First-principles data

reaction Ru(CH3)Cp(CO)2* → RuCp(CO)2* + CH3* on Ru(0001) by rev-vdW-DF2 (remark: it probably has a faster way to split) -> r(Ru···C) of the scissile bond in the transition structure 2.47 Å, abs(ν_imag) at the TS, rigid slab 356 1/cm, net adsorbate charge at the transition state from Bader analysis -0.87 e, ZPVE correction to the forward barrier height -0.10 eV